Calculated properties

HfNiPdSn [F-43m]; PET-OMat-S (machine-learned potential); enthalpy of mixing ΔH$_{mix}$ from the Fm$\bar{3}$m end members HfPd$_{2}$Sn and HfNi$_{2}$Sn 34.24 meV atom⁻¹